With r2SCAN+rVV10, we obtain for LaScO3 perovskite ((001) film at +2% biaxial strain, space group P21/m) (remark: not checked against measurements) an effective coordination number of Sc of 6, a largest displacement of Sc from its ideal site of 0.00 Å and a largest displacement of O from its ideal site of 0.59 Å.

With transition-state theory on rev-vdW-DF2//r2SCAN+rVV10 (no better than guessing on published processes), we obtain for the initial uptake of bis(ethylcyclopentadienyl)ruthenium after the inhibitor benzenethiol (100 Pa; a full layer wherever it stays) on clean Cu(111) vs. SiOCH modelled as methylated a-SiO2 with 2.8 Si-CH3/nm² and 1.4 OH/nm² (precursor at 10 Pa) (remark: this method missed its lab check on sticking probabilities; first steps on ideal surfaces, not a film's selectivity; one patch of a glass that a learned potential made; the limits are for a further step that takes 1 s or no time; the slab may have a lower form; this approach missed its lab check on selectivity; uptake on Cu(111) is rough; uptake on SiOCH may be too high) a lower limit of log10 of the uptake rate on Cu(111) over that on SiOCH (150 °C) of -23.7, a lower limit of log10 of the uptake rate on Cu(111) over that on SiOCH (250 °C) of -17.7, a upper limit of log10 of the uptake rate on Cu(111) over that on SiOCH (150 °C) of -7.9 and a upper limit of log10 of the uptake rate on Cu(111) over that on SiOCH (250 °C) of -7.3.

Calculations on the third transition state in the aqueous cleavage of the Ge-Ge bond of Ge(OH)3-GeH3 (a cluster model of germanium) by HF (3 further explicit waters, etchant at 1 mol/L, associative path; at this point: H transfer) with B3LYP-D4/C-PCM yield a Ge-Ge distance (bond to the leaving group) of 4.161 Å and a magnitude of the imaginary frequency of 720 cm-1.

Calculations on the gas-phase reaction GeH3(iBu) → GeH4 + Me2C=CH2 with PBE0-D3(BJ) (remark: not checked against measurements) yield an activation enthalpy at 298 K (one step) of 356.5 kJ/mol and an activation entropy at 298 K and 1 bar (one step) of -8 J/(mol K).

Calculations on amorphous In-Hf-Zn-O (In:Hf:Zn = 3:1:2) with TASK (remark: a learned potential made the glass; not checked against measurements) yield a mean electron effective mass of 0.324 m_e.

With r2SCAN+rVV10//rev-vdW-DF2, we obtain for atomic I adlayer on Al/Ir-terminated IrAl(110) (1.02 nm² cell) (remark: not checked against measurements) a mean formation energy per adsorbate (6.8 per nm², against I2(g)) of -1.64 eV, a mean formation energy per adsorbate (7.8 per nm², against I2(g)) of -1.46 eV and a mean formation energy per adsorbate (8.8 per nm², against I2(g)) of -1.13 eV.

With ωB97X-D3(BJ), we obtain for the gas-phase ligand exchange Ru(Me-amd)2(CO)2 + BH3 → RuH(Me-amd)(CO)2 + BH2N(C(CH3)(NCH3))(CH3) (Me-amd: N,N'-dimethylacetamidinate) a B-N distance (new bond in the second product) of 1.60 Å, a B-N Mayer bond order (new bond in the second product) of 1.62 and a Hirshfeld charge on the B in the second product of 0.03 e.

With DFT (PBEsol), we obtain for (Mg, Hf)-codoped w-GaN with Mg on 12.5% and Hf on 12.5% of cation sites (stress-free, one quasi-random Ga36Mg6Hf6N48 cell) (remark: not checked against measurements) an electromechanical coupling kt² of 6.8 %.

With PBEsol on r2SCAN+rVV10 geometries, we obtain for anatase TiO2 with 2 Al for Ti and 1 O vacancy in 24 formula units (lowest arrangement found, stress-free, space group P2/m, the ideal anatase cell's axes a ≤ b) (remark: not checked against measurements) a mean Born effective charge of O along a of -3.14 e, a mean Born effective charge of O along b of -3.00 e and a mean Born effective charge of O along c of -2.75 e.

Calculations on an O vacancy (charge +1; the missing O was bonded to 2 In, 1 Ga and 1 Zn; nearest metals In at 1.7 Å, Ga at 1.8 Å, Zn at 2.6 Å, In at 2.6 Å and Ga at 3.7 Å) in amorphous In-Ga-Zn oxide (In:Ga:Zn = 1:3:2) with hybrid DFT (HSE06) (remark: not checked against measurements; a learned potential made the glass) yield an energy relative to the mean of the two neighbouring charge states (positive if this form is never stable) of 0.98 eV.

Calculations on RuCl2(CO)3 adsorbed on Ru/Si-terminated CsCl-type RuSi(110) with detailed balance with unit sticking on RPBE//rev-vdW-DF2 (remark: the same calculation in rev-vdW-DF2 missed its lab check on binding energies) yield a log10 of the desorption rate constant in s⁻¹ (200 °C) of 6.4, a log10 of the desorption rate constant in s⁻¹ (300 °C) of 8.4 and a log10 of the desorption rate constant in s⁻¹ (400 °C) of 9.9.

With optB88-vdW//rev-vdW-DF2, we obtain for the loss of one H atom from adsorbed Si2H6 to the Ru(0001) surface, leaving SiH3SiH2* and H*, at an oxygen precoverage of 11.8 atoms per nm² (1.02 nm² cell) (remark: not checked against measurements; it may split as it lands) a reaction energy (each species adsorbed separately) of -0.44 eV.

Calculations on Ni2Zn3Ge (#227) (r2SCAN structure) with r2SCAN + Boltzmann transport with a constant relaxation time (remark: this method missed its lab check on Hall coefficients for a constant mean free path) yield an ordinary weak-field Hall coefficient at 295 K (negative if electron-like) of 2.30 ×10⁻¹⁰ m³/C.

Calculations on the gas-phase dissociative ionization e⁻ + HfCl3(SMe) → HfCl3⁺ + SMe + 2 e⁻ with ωB97M-V//ωB97X-D3(BJ) (remark: not checked against measurements) yield a thermochemical threshold energy at 0 K of 11.64 eV.

Calculations on a (001)-oriented ferroelectric PbTiO3 film (P4mm) sandwiched between short-circuited TiN(001) electrodes (17 cation planes thick, ending in PbO, rock-salt TiN strained to fit the film, abrupt single-domain model) with PBEsol with a finer k-mesh on r2SCAN+rVV10 geometries (remark: the same calculation in r2SCAN+rVV10 missed its lab check; the electrode is strained by up to 8.1%; carriers spilled into the film in r2SCAN+rVV10, so barriers and fields reflect a pinned band edge, not the interface; includes any change in the interface's bonding) yield a change in the electron barrier on polarization switching (pointing away from the electrode minus toward it) of -0.06 eV.

Calculations on interstitial H in amorphous In-Ga-O with an In/Ga atomic ratio of 1/1 (180-atom sample no. 1, Fermi level at the conduction band minimum, against ½H2) with DFT (r2SCAN) (remark: a learned potential made the glass; the activation energy is too high, to judge by measurements) yield a lowest formation energy plus long-range migration barrier (charge +1) of 0.12 eV.

With DFT (r2SCAN), we obtain for Ag on Al's site in α-Al2O3 (R-3c) (in its lowest form at each charge) (remark: the supercell may bias an open shell's anisotropy; not checked against measurements) a slope of the formation energy with tensile biaxial strain in the (001) plane (charge -1, Fermi level at the valence band top) of -413 meV/%, a slope of the formation energy with tensile strain under uniaxial stress along [100] (charge -1, Fermi level at the valence band top, minimum over orientations) of -173 meV/% and a slope of the formation energy with tensile strain under uniaxial stress along [100] (charge -1, Fermi level at the valence band top, maximum over orientations) of -119 meV/%.

With HSE06 on r2SCAN geometries, we obtain for an O atom (bonded to 1 In and 3 Zn; 3.34 Å from the defect) at an O vacancy holding one H (charge +1; as H on metal; the missing O was bonded to 2 Ga and 1 Zn; nearest metals Ga at 1.8 Å, Ga at 2.0 Å, Zn at 2.7 Å, Zn at 2.9 Å and Zn at 3.2 Å) in amorphous InGaZnO4 cooled from the melt at 3 K/ps (remark: such values missed their lab check; a learned potential made the glass) a quadrupole coupling C_Q of ¹⁷O of 0.89 MHz.

Calculations on H⁻ formation from gaseous WH2Cl by electron-induced ion-pair dissociation, leaving WHCl⁺ with CCSD(T)//ωB97X-D3(BJ) (remark: not checked against measurements) yield a thermochemical threshold energy at 0 K of 10.39 eV.

Calculations on parallel-stacked bilayer H-MoTe2 (AbA BcB) (at +2% biaxial strain, sites lettered from the bottom, anions in capitals) with HSE06 on r2SCAN+rVV10 geometries (remark: not checked against measurements) yield a splitting of the top two valence bands at K of 69 meV and a mean electrostatic potential at the upper layer's atoms minus the lower's of -58.8 mV.

Calculations on selenium on the rhodium sublattice at the γus configuration for (111) slip by 1/6[11-2] in rhodium metal (Rh) (#225) with RPBE on r2SCAN geometries (remark: not checked against measurements) yield a segregation energy (on the site nearest the fault plane, negative if bound) of -0.293 eV.

Calculations on Ti-substituted Pca2₁ ZrO2, 18.8% of cation sites (stress-free, one quasi-random Zr26Ti6O64 cell, uniform polarization reversal with the polar and spacer layers swapping roles) with DFT (r2SCAN) (remark: not checked against measurements; another path to the same state is lower) yield a switching barrier of 20.1 meV per formula unit.

With DFT (LDA), we obtain for (Zn, Hf)-codoped w-AlN with Zn on 16.7% and Hf on 16.7% of cation sites ((0001) film at -3% biaxial strain, one quasi-random Al32Zn8Hf8N48 cell) (remark: not checked against measurements) a lattice constant a of 3.097 Å and a lattice constant c of 5.150 Å.

With ωB97M-V//PBE0-D3(BJ), we obtain for the gas-phase reaction Hf(iBu)4 → HfH(iBu)3 + Me2C=CH2 (remark: not checked against measurements; the saddle lies below the separated products) an activation enthalpy at 298 K (one step) of 96.1 kJ/mol, a Gibbs energy of activation at 298 K and 1 bar (one step) of 101 kJ/mol, a Gibbs energy of activation at 500 K and 1 bar (one step) of 103 kJ/mol and a Gibbs energy of activation at 700 K and 1 bar (one step) of 104 kJ/mol.